DFT results

* CaCsSb (P4/nmm): DD-RSH-CAM with spin-orbit coupling computed DD-RSH-CAM minimum direct gap minus fundamental gap 0.12 eV
* Sr4BaO5 (I4/m): DD-RSH-CAM with spin-orbit coupling computed DD-RSH-CAM minimum direct gap minus fundamental gap 0.00 eV
* AgLiF6 (R-3): DD-RSH-CAM with spin-orbit coupling computed DD-RSH-CAM minimum direct gap minus fundamental gap 0.03 eV
* TaLaO2F4 (I4/m): DD-RSH-CAM with spin-orbit coupling computed DD-RSH-CAM minimum direct gap minus fundamental gap 0.32 eV